IrS4 (No. 14)
functional: r²SCAN+rVV10
interband ε2 (0.5 eV): 21
interband ε2 (0.75 eV): 18
interband ε2 (1 eV): 7.5
interband ε2 (1.25 eV): 4.0
interband ε2 (1.5 eV): 3.6
interband ε2 (2 eV): 5.0

C12H10Eu2O16 (No. 2)
functional: r²SCAN+rVV10 shifted to the HSE06 gap
refractive index at 589 nm (at 40° from a): 1.63
refractive index at 589 nm (at 13° from c): 1.78
refractive index at 589 nm (at 34° from b): 1.91

BiCa2As (No. 123)
functional: r²SCAN+rVV10
resistivity times mean free path along worst axis: 87.0 ×10⁻¹⁶ Ω m²

CaCl2·H2O (No. 62)
functional: r²SCAN+rVV10
mean Bader charge (Ca): 1.63 e
mean Bader charge (O): -1.27 e
mean Bader charge (H): 0.62 e
mean Bader charge (Cl): -0.80 e

GaZn8Au4 (No. 25)
functional: r2SCAN
plasma frequency: 6.20 eV
rms Fermi velocity: 9.60 ×10⁵ m/s
resistivity times mean free path: 13.3 ×10⁻¹⁶ Ω m²
lowest plasma frequency: 5.29 eV
highest plasma frequency: 7.10 eV
resistivity times mean free path along best axis: 10.9 ×10⁻¹⁶ Ω m²

Al5Zn2Hf4 (No. 10)
functional: r2SCAN
interband ε2 (0.5 eV): 63
interband ε2 (0.75 eV): 50
interband ε2 (1 eV): 36
interband ε2 (1.25 eV): 32
interband ε2 (1.5 eV): 28
interband ε2 (2 eV): 25

CeGdO2Te (I4mm)
functional: r2SCAN
volume: 20.7 Å³/atom

C6H6CuN2O4 (No. 15)
functional: r²SCAN+rVV10
energy above hull: 245 meV/atom
cohesive energy: 4.91 eV/atom
density: 2.11 g/cm³